Crystal & Symmetry & Functional & Result \\
\hline
Rh2Ge & Fm-3m & DFT (r2SCAN) & wavelength of the dip in reflectivity 410 nm; dip reflectance 31 % \\
monoclinic Ra3NpO6 & C2/m, No. 12 & r2SCAN shifted to the HSE06 gap & refractive index at 589 nm for light polarized along b 2.00; refractive index at 589 nm for light polarized at 10° to a 2.01; principal refractive index at 589 nm (axis inclined 44° to c) 2.02 \\